Within GGA-PBEsol, MoCuAl2 in P4/mmm (-2.4% biaxial strain in the (100) plane) is found to have a reflectance at 589 nm of 47.72 %, a refractive index at 589 nm of 3.257, an extinction coefficient at 589 nm of 2.608, a refractive index at 193 nm of 2.162 and an extinction coefficient at 193 nm of 2.617. Ga3B3As4Sb2 in P3m1 was studied in r²SCAN, where its reflectance at 589 nm equals 35.14 %, its refractive index at 589 nm equals 3.856, its extinction coefficient at 589 nm equals 0.445, its refractive index at 193 nm equals 1.426 and its extinction coefficient at 193 nm equals 2.931. Within MS-PBEl, Mo2Cu3 in P4/nmm (remark: doubtful) is found to have a reflectance at 589 nm of 57.45 %, a refractive index at 589 nm of 3.214, an extinction coefficient at 589 nm of 3.530 and an extinction coefficient at 193 nm of 2.393. Within GGA-PBEsol, AlTeS in P21/c is found to have a reflectance at 589 nm of 82.53 %, a refractive index at 589 nm of 0.434, an extinction coefficient at 589 nm of 2.807, a refractive index at 193 nm of 2.098 and an extinction coefficient at 193 nm of 2.527. Within GGA-PBEsol, TaTiCo$_{2}$ in Pmmm, #47 (P4/mmm order) is found to have a reflectance at 589 nm of 52.25 %, a refractive index at 589 nm of 4.193, an extinction coefficient at 589 nm of 2.856, a refractive index at 193 nm of 0.839 and an extinction coefficient at 193 nm of 2.599. Within GGA-PBEsol, Ti$_{3}$Fe$_{4}$Sn in P4/mmm, #123 is found to have a reflectance at 589 nm of 58.46 % and a refractive index at 193 nm of 1.259. SrGeZnSb2 in Cmc21 was studied in r²SCAN, where its reflectance at 589 nm equals 49.14 %, its refractive index at 589 nm equals 3.341, its extinction coefficient at 589 nm equals 2.727, its refractive index at 193 nm equals 0.747 and its extinction coefficient at 193 nm equals 2.139. Within r²SCAN, PtNi$_{3}$Ge$_{2}$ in P4mm, #99 is found to have a reflectance at 589 nm of 53.06 %, a refractive index at 589 nm of 3.180, an extinction coefficient at 589 nm of 3.102, a refractive index at 193 nm of 1.603 and an extinction coefficient at 193 nm of 1.958. Within GW (G0W0@r2SCAN), Mn$_{3}$MoO$_{6}$ in R$\bar{3}$, #148 (remark: doubtful: the result may have an error that comes from the set-up or the analysis) is found to have a reflectance at 589 nm of 23.38 %, a refractive index at 589 nm of 1.656 and an extinction coefficient at 589 nm of 1.262. Within GGA-PBEsol, β-mercuric sulfide is found to have a reflectance at 589 nm of 30.11 %, a refractive index at 589 nm of 3.151, an extinction coefficient at 589 nm of 0.896, a refractive index at 193 nm of 2.087 and an extinction coefficient at 193 nm of 1.239. Measurements on it find a refractive index of 3.37 (at 589 nm, cation coordination 4, mean if anisotropic). arsenic(III) fluoride in Ama2, #40 was studied in GW (G0W0@r2SCAN) (remark: doubtful: the result may owe much to the strain of another method's geometry), where its reflectance at 589 nm equals 3.472 %, its refractive index at 589 nm equals 1.458, its refractive index at 193 nm equals 1.569 and its extinction coefficient at 193 nm equals 0.000. Nb in Im-3m (+1.6% biaxial strain in the (110) plane) was studied in GGA-PBEsol, where its reflectance at 589 nm equals 56.40 %, its extinction coefficient at 589 nm equals 3.380, its refractive index at 193 nm equals 0.735 and its extinction coefficient at 193 nm equals 2.721. As measured, unstrained Nb (Im-3m) has a refractive index of 3 (at 632.8 nm, ellipsometry). CoNi$_{3}$Ge$_{2}$ in P4mm, #99 (+0.8% biaxial strain in the (001) plane) was studied in r²SCAN, where its reflectance at 589 nm equals 55.25 %, its refractive index at 589 nm equals 3.387, its extinction coefficient at 589 nm equals 3.321, its refractive index at 193 nm equals 1.391 and its extinction coefficient at 193 nm equals 2.078. Within MS2, Ag$_{3}$GeS$_{4}$ in Pmn2$_{1}$, #31 is found to have a reflectance at 589 nm of 13.75 %, a refractive index at 589 nm of 2.163, an extinction coefficient at 589 nm of 0.165, a refractive index at 193 nm of 2.239 and an extinction coefficient at 193 nm of 1.339. Within GGA-PBEsol, MnBO$_{3}$ in R$\bar{3}$c, #167 is found to have a reflectance at 589 nm of 12.82 %, a refractive index at 589 nm of 1.958, an extinction coefficient at 589 nm of 0.484, a refractive index at 193 nm of 1.627 and an extinction coefficient at 193 nm of 0.719. ordered Ge$_{0.5}$Sn$_{0.5}$STe in P$\bar{3}$m1, #164 was studied in r2SCAN+rVV10, where its reflectance at 589 nm equals 44.73 %, its refractive index at 589 nm equals 2.993, its extinction coefficient at 589 nm equals 2.391, its refractive index at 193 nm equals 1.343 and its extinction coefficient at 193 nm equals 2.484. Pt$_{5}$Cu in P4/mmm, #123 was studied in GGA-PBEsol, where its reflectance at 589 nm equals 76.74 %, its refractive index at 589 nm equals 1.970, its extinction coefficient at 589 nm equals 5.006, its refractive index at 193 nm equals 1.490 and its extinction coefficient at 193 nm equals 1.304. chromium metal in Im$\bar{3}$m, #229 (-0.5% biaxial strain in the (001) plane) was studied in TPSS, where its reflectance at 589 nm equals 65.10 %, its refractive index at 589 nm equals 4.795, its extinction coefficient at 589 nm equals 4.624, its refractive index at 193 nm equals 0.649 and its extinction coefficient at 193 nm equals 2.151. In experiments on unstrained Cr (Im-3m), the refractive index is 3.215 (at 564 nm). calcium dihydride in Fm$\bar{3}$m, #225 was studied in GGA-PBEsol, where its reflectance at 589 nm equals 14.17 %, its refractive index at 589 nm equals 2.207, its extinction coefficient at 589 nm equals 0.002, its refractive index at 193 nm equals 1.926 and its extinction coefficient at 193 nm equals 0.867. Within GGA-PBEsol, CrRuFeGa in F$\bar{4}$3m, #216 (on the lattice of CrRuFeAl) is found to have a reflectance at 589 nm of 66.10 %, a refractive index at 589 nm of 4.813, a refractive index at 193 nm of 1.044 and an extinction coefficient at 193 nm of 1.982. Hf$_{2}$ZrN$_{2}$ in R3m, #160 (at 10 GPa) was studied in GGA-PBEsol, where its reflectance at 589 nm equals 55.64 %, its refractive index at 589 nm equals 2.749, its extinction coefficient at 589 nm equals 3.276, its refractive index at 193 nm equals 2.316 and its extinction coefficient at 193 nm equals 1.805. Within GGA-PBEsol, NiAgAl$_{4}$ in P3m1, #156 is found to have a reflectance at 589 nm of 72.98 %, a refractive index at 589 nm of 2.543, an extinction coefficient at 589 nm of 5.009, a refractive index at 193 nm of 0.614 and an extinction coefficient at 193 nm of 2.041. Mn$_{4}$HgO$_{5}$ in I4/m, #87 (on the lattice of Cd4HgO5) was studied in GGA-PBEsol, where its reflectance at 589 nm equals 19.18 %, its refractive index at 589 nm equals 2.198, its extinction coefficient at 589 nm equals 0.807, its refractive index at 193 nm equals 1.647 and its extinction coefficient at 193 nm equals 1.342. Within r²SCAN, Hf2ZrSiSe8 in P-42m is found to have a reflectance at 589 nm of 40.56 %, a refractive index at 589 nm of 3.976, an extinction coefficient at 589 nm of 1.413, a refractive index at 193 nm of 1.541 and an extinction coefficient at 193 nm of 2.051. Within GGA-PBEsol, barium bismuth oxide in Pm$\bar{3}$m, #221 is found to have a reflectance at 589 nm of 7.099 %, a refractive index at 589 nm of 1.697, an extinction coefficient at 589 nm of 0.180, a refractive index at 193 nm of 2.298 and an extinction coefficient at 193 nm of 1.376. Cu10AlIn in P-62m was studied in GGA-PBEsol, where its reflectance at 589 nm equals 78.25 %, its extinction coefficient at 589 nm equals 3.805, its refractive index at 193 nm equals 1.220 and its extinction coefficient at 193 nm equals 1.785. Within GGA-PBEsol, Y2CoNi4Si3 in P-4m2 (+1% uniaxial strain along [100]) is found to have a reflectance at 589 nm of 54.82 %, a refractive index at 589 nm of 2.371, an extinction coefficient at 589 nm of 3.103, a refractive index at 193 nm of 1.916 and an extinction coefficient at 193 nm of 1.931. Within LAK, ordered SnS$_{0.4}$Se$_{0.2}$Te$_{0.4}$ in I4mm, #107 (on the lattice of Ge5S2SeTe2) is found to have a reflectance at 589 nm of 59.88 %, a refractive index at 589 nm of 4.112, an extinction coefficient at 589 nm of 3.856, a refractive index at 193 nm of 1.135 and an extinction coefficient at 193 nm of 1.933. Within r²SCAN, Sr$_{2}$HgGe in P4/mmm, #123 (P4/mmm order with 33% unlike pairs) (remark: doubtful) is found to have a reflectance at 589 nm of 58.08 %, a refractive index at 589 nm of 1.879, an extinction coefficient at 589 nm of 3.105 and an extinction coefficient at 193 nm of 1.538. Within LAK, ZrAu$_{5}$Ag$_{2}$ in I4/mmm, #139 is found to have a reflectance at 589 nm of 59.09 %, a refractive index at 589 nm of 2.500, an extinction coefficient at 589 nm of 3.492, a refractive index at 193 nm of 1.126 and an extinction coefficient at 193 nm of 1.611. Within LAK, ZrPd$_{5}$Ag$_{2}$ in I4/mmm, #139 is found to have a reflectance at 589 nm of 61.36 %, a refractive index at 589 nm of 3.804, an extinction coefficient at 589 nm of 4.037, a refractive index at 193 nm of 0.821 and an extinction coefficient at 193 nm of 1.694. Al2GaP2As in I4mm was studied in rMS-RPBEl, where its reflectance at 589 nm equals 43.54 %, its refractive index at 589 nm equals 4.358, its extinction coefficient at 589 nm equals 1.472, its refractive index at 193 nm equals 1.111 and its extinction coefficient at 193 nm equals 2.818.